Within PBE, LaYNi2C4 in #25 (1:1 superlattice) is found to have an average distance d_avg from Y to the 14 nearest atoms of 2.855 Å.